Computed values

[r2SCAN+U+rVV10] NiS2O6F2 (space group #147), at T = 300 K: frequency at 50% cumulative lattice thermal conductivity = 58 cm^-1, frequency at 90% cumulative lattice thermal conductivity = 177 cm^-1